Compound	Space group	System	Functional	Result	measured
La2SnTe	I41/amd	(101) surface	r2SCAN meta-GGA	electron work function 3.31 eV	-
YCu2Zn9	No. 141	-	GGA-PBEsol	bulk elastic modulus 108 GPa	-
Zr2In3	No. 83	(210) surface plane	r2SCAN+rVV10	electron work function 4.13 eV	-
KMgIn3	No. 119	-	r2SCAN meta-GGA	shear elastic modulus 18 GPa; Young's modulus E 46 GPa	-
Ba8SrCa7Mo8F56	No. 1	-	r2SCAN+U	enthalpy of formation -3.65 eV atom⁻¹	-
Ga2SbP	I-42d	-	HSE06 with spin-orbit coupling where it matters, averaged at 300 K, over all directions	HSE06 mean hole effective mass m_h* 0.38 m0	-
Tl2SeS	Fmmm	-	r2SCAN+rVV10	total magnetic moment per atom 0.00 Bohr magnetons per atom	-
ramsdellite TiO2	No. 62	(101) surface plane	r2SCAN meta-GGA	surface energy 0.66 J m⁻²	TiO2 (rutile, P42/mnm): mean surface energy = 2.2 J/m² (anhydrous surface)
Cu2ZnSiTeSe3	No. 1	(101) surface plane	r2SCAN meta-GGA	surface energy 0.41 J m⁻²	-
AgBi5Nb4O18	No. 8	-	r2SCAN+D4	total magnetic moment per atom 0.00 Bohr magnetons per atom	-
Na3InF6	P21/c	-	r2SCAN+rVV10	crystallographic density D_x 3.80 g/cm3; ΔE vs. competing phases -19 meV per atom; cohesive energy E_c 4.11 eV atom⁻¹	-
Ca2Pt3O8	R-3m	-	r2SCAN meta-GGA	bulk elastic modulus 133 GPa	-
ordered In0.5Al0.5Te	No. 140	-	r2SCAN+rVV10	crystallographic density D_x 5.44 g/cm3; ΔE vs. competing phases -10 meV per atom; cohesive energy E_c 3.30 eV atom⁻¹	-
ScNi4P2	No. 136	H(i) defect	r2SCAN meta-GGA	H–host binding energy for a single guest atom -0.29 eV; excess volume of the cell with one added H atom over the pristine cell 4.0 Å3; Δμ_tot of the cell upon incorporation of a single H atom 0.00 Bohr magnetons	-
SrHgGe	No. 186	(10-13) surface plane	r2SCAN meta-GGA	surface energy 0.79 J m⁻²	-
La3Ir4Ge4	No. 71	-	r2SCAN+rVV10	shear elastic modulus 54 GPa; Young's modulus E 144 GPa	-
InGa2Te3	No. 12	neutral V(Te) defect	r2SCAN+rVV10	net magnetic moment of the vacancy supercell relative to the pristine supercell 0.00 Bohr magnetons	-
SrPbSe2	No. 123	-	HSE06 with spin-orbit coupling	offset of the lowest direct bandgap above the fundamental bandgap (HSE06 hybrid functional with spin–orbit interaction) 0.00 eV; E_g(HSE06) − E_g(HSE06+SOC) 0.78 eV	-
Y6TeO12	No. 148	-	HSE06 hybrid DFT	theoretical lowest direct bandgap 4.92 eV	-
CaAlO(BO3)	No. 37	(010) surface plane	band alignment in G0W0 (on r2SCAN's bands)	IP (G0W0, most stable surface) 8.59 eV; depth of the G0W0 conduction band minimum below the vacuum level at the most stable surface 0.55 eV	-
Sc6Pt5	Immm	(015) surface	r2SCAN+rVV10	surface energy 1.55 J m⁻²	-
PdIn32As7P24	Cm	(100) surface	r2SCAN+rVV10	surface energy 0.79 J m⁻²	-
Sc5Pd2Ga5	No. 71	-	r2SCAN meta-GGA	total magnetic moment per atom 0.00 Bohr magnetons per atom	-
Ca4NCl5	No. 12	-	r2SCAN+rVV10	single-particle level of the hole polaron measured from the VBM 1.51 eV; E_ST (hole) 0.659 eV	-